HSE run on alpha-quartz SiO2 [No. 154], Hf_{Si}-Na_{i} associate, net spin 1 μB at charge 0 and 0 μB at charge -1 (remark: one charge is never the lowest (negative U); a lower electronic state was found; such values missed their lab check) finished: relaxation energy in charge state 0, from the equilibrium geometry of charge state -1 = 2.98 eV, relaxation energy in charge state -1, from the equilibrium geometry of charge state 0 = 2.85 eV
HISS run on beta-Si3N4 [No. 176], B_{Si}-O_{N} associate, on the N site with 3 Si neighbours at a mean 1.73 Å, net spin 0 μB at charge 0 and 1 μB at charge -1 (remark: one charge is never the lowest (negative U); such values missed their lab check) finished: relaxation energy in charge state 0, from the equilibrium geometry of charge state -1 = 1.62 eV, dimensionless Huang–Rhys coupling constant S for the defect relaxing in charge state 0 from its charge -1 geometry = 20, energy of the effective phonon mode at charge 0, 1D configuration coordinate for the 0/-1 transition = 78 meV, energy of the effective phonon mode at charge -1, 1D configuration coordinate for the 0/-1 transition = 71 meV, 0 K emission peak width (FWHM) for capture of a VBM hole by the -1 charge state = 0.93 eV
HSE run on alpha-Al2O3 [No. 167], Mg_{Al}-V_{O} associate, net spin 1 μB at charge 0 and 0 μB at charge -1 (remark: such values missed their lab check) finished: relaxation energy in charge state 0, from the equilibrium geometry of charge state -1 = 1.64 eV, dimensionless Huang–Rhys coupling constant S for the defect relaxing in charge state 0 from its charge -1 geometry = 25, energy of the effective phonon mode at charge 0, 1D configuration coordinate for the 0/-1 transition = 58 meV, relaxation energy in charge state -1, from the equilibrium geometry of charge state 0 = 1.59 eV, dimensionless Huang–Rhys coupling constant S for the defect relaxing in charge state -1 from its charge 0 geometry = 24, energy of the effective phonon mode at charge -1, 1D configuration coordinate for the 0/-1 transition = 58 meV
HISS run on m-HfO2, Al_{Hf}-V_{O} associate, on the O site with 3 Hf neighbours at a mean 2.08 Å, net spin 0 μB at charge +1 and 1 μB at charge 0 (remark: such values missed their lab check) finished: relaxation energy in charge state +1, from the equilibrium geometry of charge state 0 = 1.27 eV, dimensionless Huang–Rhys coupling constant S for the defect relaxing in charge state +1 from its charge 0 geometry = 40, energy of the effective phonon mode at charge +1, 1D configuration coordinate for the +1/0 transition = 27 meV, relaxation energy in charge state 0, from the equilibrium geometry of charge state +1 = 1.22 eV, dimensionless Huang–Rhys coupling constant S for the defect relaxing in charge state 0 from its charge +1 geometry = 39, energy of the effective phonon mode at charge 0, 1D configuration coordinate for the +1/0 transition = 27 meV
DD-r²SCAN run on hexagonal La2O3 [No. 164], C_{La} center, net spin 2 μB at charge -3 and 1 μB at charge -4 (remark: the same atoms are lower as another defect; such values missed their lab check) finished: relaxation energy in charge state -3, from the equilibrium geometry of charge state -4 = 1.07 eV, dimensionless Huang–Rhys coupling constant S for the defect relaxing in charge state -3 from its charge -4 geometry = 37, energy of the effective phonon mode at charge -3, 1D configuration coordinate for the -3/-4 transition = 23 meV, relaxation energy in charge state -4, from the equilibrium geometry of charge state -3 = 1.05 eV, dimensionless Huang–Rhys coupling constant S for the defect relaxing in charge state -4 from its charge -3 geometry = 34, energy of the effective phonon mode at charge -4, 1D configuration coordinate for the -3/-4 transition = 26 meV
DD-r²SCAN run on ordered Hf0.5Zr0.5O2 [No. 7], Si_{Hf}-V_{O} associate, on the O site with 2 Hf + 2 Zr neighbours at a mean 2.19 Å, net spin 1 μB at charge +1 and 0 μB at charge 0, in a metastable form at charge 0 (remark: one charge is never the lowest (negative U); such values missed their lab check) finished: relaxation energy in charge state +1, from the equilibrium geometry of charge state 0 = 0.92 eV, dimensionless Huang–Rhys coupling constant S for the defect relaxing in charge state +1 from its charge 0 geometry = 23, energy of the effective phonon mode at charge +1, 1D configuration coordinate for the +1/0 transition = 32 meV, relaxation energy in charge state 0, from the equilibrium geometry of charge state +1 = 0.87 eV, dimensionless Huang–Rhys coupling constant S for the defect relaxing in charge state 0 from its charge +1 geometry = 22, energy of the effective phonon mode at charge 0, 1D configuration coordinate for the +1/0 transition = 32 meV
DD-r²SCAN run on GaN, Ge_{Ga}-V_{Ga} associate, net spin 1 μB at charge -1 and 0 μB at charge -2 (remark: such values missed their lab check) finished: relaxation energy in charge state -1, from the equilibrium geometry of charge state -2 = 0.61 eV, dimensionless Huang–Rhys coupling constant S for the defect relaxing in charge state -1 from its charge -2 geometry = 14, energy of the effective phonon mode at charge -1, 1D configuration coordinate for the -1/-2 transition = 39 meV, relaxation energy in charge state -2, from the equilibrium geometry of charge state -1 = 0.69 eV, dimensionless Huang–Rhys coupling constant S for the defect relaxing in charge state -2 from its charge -1 geometry = 14, energy of the effective phonon mode at charge -2, 1D configuration coordinate for the -1/-2 transition = 42 meV
DD-r²SCAN run on monoclinic Ga2O3, Hf_{Ga}-V_{Ga} associate, on the Ga site with 4 O neighbours at a mean 1.84 Å and the Ga site with 4 O neighbours at a mean 1.84 Å, net spin 2 μB at charge +2 and 1 μB at charge +1 (remark: one charge is never the lowest (negative U); the pair isn't bound at some charges; such values missed their lab check) finished: relaxation energy in charge state +2, from the equilibrium geometry of charge state +1 = 1.62 eV, relaxation energy in charge state +1, from the equilibrium geometry of charge state +2 = 2.69 eV
r²SCAN run on InGaZnO4 [P2/m], interstitial O next to interstitial O, with its cations ordered, net spin 0 μB at charge 0 and 1 μB at charge -1, in a metastable form at charge 0 (remark: a lower electronic state was found; it has rearranged away from the named sites; one charge is never the lowest (negative U); the pair isn't bound at some charges; such values missed their lab check) finished: relaxation energy in charge state 0, from the equilibrium geometry of charge state -1 = 1.19 eV
HISS run on C [No. 227], Rh_{C} center, net spin 1 μB at charge 0 and 0 μB at charge -1 (remark: the spin is unsure; such values missed their lab check) finished: relaxation energy in charge state 0, from the equilibrium geometry of charge state -1 = 0.38 eV, dimensionless Huang–Rhys coupling constant S for the defect relaxing in charge state 0 from its charge -1 geometry = 14, energy of the effective phonon mode at charge 0, 1D configuration coordinate for the 0/-1 transition = 28 meV, relaxation energy in charge state -1, from the equilibrium geometry of charge state 0 = 0.29 eV, dimensionless Huang–Rhys coupling constant S for the defect relaxing in charge state -1 from its charge 0 geometry = 8.1, energy of the effective phonon mode at charge -1, 1D configuration coordinate for the 0/-1 transition = 35 meV
r²SCAN run on GaAs, C_{As}-V_{As} associate, net spin 0 μB at charge +2 and 1 μB at charge +1 (remark: one charge is never the lowest (negative U); such values missed their lab check) finished: relaxation energy in charge state +2, from the equilibrium geometry of charge state +1 = 0.47 eV, dimensionless Huang–Rhys coupling constant S for the defect relaxing in charge state +2 from its charge +1 geometry = 38, energy of the effective phonon mode at charge +2, 1D configuration coordinate for the +2/+1 transition = 12 meV, relaxation energy in charge state +1, from the equilibrium geometry of charge state +2 = 0.33 eV, dimensionless Huang–Rhys coupling constant S for the defect relaxing in charge state +1 from its charge +2 geometry = 29, energy of the effective phonon mode at charge +1, 1D configuration coordinate for the +2/+1 transition = 11 meV
DD-r²SCAN run on 4H-SiC [P63mc], N on C's site next to O on C's site, on the hexagonal site of C and the quasi-cubic site of C, net spin 1 μB at charge 0 and 0 μB at charge -1, in a metastable form at charge 0 (remark: one charge is never the lowest (negative U); it has rearranged away from the named sites; from an extrapolated curve; such values missed their lab check) finished: relaxation energy in charge state -1, from the equilibrium geometry of charge state 0 = 1.02 eV